First-principles data

Crystal & Symmetry & System & Functional & Remark & Result & measured \\
\hline
Ag1 F2 Li1 & P6$_3$/mmc, #194 & (11-20)-oriented surface, 4.4 Å thick & PBE+D4 & - & ionization potential 6.22 eV & - \\
Ge2 O8 Si1 Sn1 & P1, #1 & - & SevenNet-0 (machine-learned potential) & - & volume 18.0 Å³ per atom & - \\
Al1 Ga2 In1 O6 & R3, #146 & Hg$_{\mathrm{Al}}$, substitution level 1/4 & revPBE & - & net spin moment of the cell 1 μB; largest spin moment on one atom 0.118 μB & - \\
In2 Mn1 O4 & I4$_1$/amd, #141 & - & DFT-r2SCAN & - & largest spin moment on one atom 4.084 μB & - \\
HfTiN2 & P2/m & - & r²SCAN+rVV10 & - & density of states within about 0.4 eV of the Fermi level 0.406 states/eV per atom & - \\
rock-salt barium monosulfide & Fm-3m, #225 & (110)-oriented surface, 11.2 Å thick & DFT-PBE & - & ionization potential 3.57 eV & BaS (cubic, Fm-3m): ionisation energy = 4.9 eV (298 K, photoelectric threshold) \\
Cu2InAlO4 & P-3m1 & (11-20) surface, 7.8 Å film & DFT-PBE & - & theoretical smallest direct gap 0.308 eV & - \\
As1 In3 P1 Sb1 & - & (100) surface slab, ~9 Å thick ({100} of the parent tetragonal lattice), outermost As replaced by Bi & HSE06@PBE & - & theoretical smallest direct gap 0.714 eV & - \\
wurtzite MgSe & P63mc & (11-20) surface, 4.2 Å film & DFT-r2SCAN & - & electron affinity 3.01 eV & - \\
Hf1 O8 Si1 Sn2 & Cmm2, #35 & V$_{\mathrm{O}}^{×}$ (site 1 of 4), 24-atom simulation cell & DFT-PBEsol & - & mean outward shift of the defect site's first shell of neighbours -0.091 Å; largest shift of a host atom 0.248 Å & - \\
Cu3 In1 O2 & R-3m, #166 & V$_{\mathrm{Cu}}^{×}$, 24-atom simulation cell & DFT-r2SCAN & doubtful & density of states within about 0.4 eV of the Fermi level 0.153 states/eV per atom & - \\
Al1 Ga1 S3 & R-3, #148 & - & revPBE+D3(BJ) & - & formation energy -0.98 eV per atom & - \\